PBE run on Sc₂Co₃Ga₉ in Cmcm finished: net magnetic moment = 0.00 μB per atom
LDA run on TaVSe5 in Pmma finished: net magnetic moment = 0.11 μB per atom
PBE run on Fe₅Ni in P6̄m2, cell parameters taken from Ru₅Ni finished: net magnetic moment = 2.38 μB per atom
PBE+U run on Cs4VO4 in C2/c finished: net magnetic moment = 0.11 μB per atom